compound  symmetry  functional  result
Ba4LaBiSe4  P4/nmm  PBE  magnetic moment 0.00 μB/atom
ordered Cs₀.₅Rb₀.₅SnI₃  P6₃/mmc  r2SCAN+rVV10  density 4.40 g/cm³; energy above competing phases 52 meV/atom; cohesive energy 2.72 eV/atom
DyRh₃PdPb  R3m  r²SCAN  volume 17.6 Å³/atom
RbBa2Nb3O10  P1  HSE06  calculated band gap 3.54 eV
AgVOF₅  Imm2  r2SCAN+rVV10  formation energy -2.27 eV/atom
Ac₂CuNiO₆  Fm3̄m  r²SCAN  magnetic moment 0.10 μB/atom
KSrTiOsO6  F-43m  r2SCAN+U  magnetic moment 0.00 μB/atom
ordered Sr₀.₅Ca₀.₅SnN₂  R3̄m  HSE06  calculated band gap 2.54 eV